Calculated properties

Sr2CeO4 (Pbam), (100) surface, 15.2 Å film / r²SCAN / computed electronic band gap 2.28 eV
CaMg$_{4}$NbO$_{6}$ (C2/m, no. 12) / WC (remark: doubtful: it includes the strain energy of another functional's geometry) / heat of formation -2.49 eV/atom
YPd$_{9}$In$_{2}$ (P4/mmm, no. 123), copper incorporated on the palladium sublattice (Cu$_\text{Pd}$) (site 4 of 4), substituted fraction x = 1/18 / r²SCAN / cell length a 4.020 Å / c 12.10 Å / average nearest-neighbor distance at the 12-coordinate dopant site 2.837 Å / atomic volume change ΔΩ/Ω$_{0}$ -0.621 %
Mg$_{2}$Ru$_{2}$Sn (P4/mbm, no. 127), (100) facet, 9.9 Å thick / HSE / average DOS within approximately ±0.2 eV of the Fermi level 0.498 states/eV per atom
Ca$_{2}$Al$_{2}$O$_{5}$ (Ima2, no. 46), bismuth incorporated on the calcium sublattice (Bi$_\text{Ca}$), substituted fraction x = 1/8 / PBEsol+D3(BJ) / total magnetic moment per cell 1 μB / maximum atom-resolved spin moment 0.221 μB
Sc2HfRu3 (P4/mmm) / MACE-MPA-0 (machine-learned potential) / V/N 16.8 Å³ per atom
ordered In$_{0.5}$Ga$_{0.5}$As$_{0.25}$Sb$_{0.75}$ (P3m1, no. 156), (11-20) facet, 8.8 Å thick / r2SCAN+D3(BJ) / EA 3.78 eV
Sc$_{3}$AlO$_{6}$ (C2/m, no. 12), zirconium incorporated on the scandium sublattice (Zr$_\text{Sc}$) (5-fold site), substituted fraction x = 1/12 / optPBE-vdW (remark: doubtful: it includes the strain energy of another functional's geometry) / substitution energy E$_{sub}$ 1.80 eV
BaRh$_{2}$F$_{12}$ (P-1, no. 2), neutral vacant rhodium site (Va$_\text{Rh}$), 30-atom simulation cell / HSE06+D3(BJ) (remark: doubtful) / computed maximum gap around the Fermi energy 0.996 eV
ordered InAs$_{0.6}$Sb$_{0.4}$ (C2/m, no. 12), (001) facet, 13.1 Å thick / GGA-PBEsol / work function φ 4.39 eV
Cu$_{4}$Al$_{2}$InBS$_{8}$ (C2, no. 5) / r²SCAN / effective mass of electrons 0.25 m_e
ordered In$_{0.5}$Ga$_{0.125}$Al$_{0.375}$N (Pm, no. 6), neutral aluminum self-interstitial (Al$_\text{i}$), 32-atom cell, μ$_{i}$ = μ$_{i}$(pure element) / PET-OMat-S (machine-learned potential) / E$_{form}$ 3.10 eV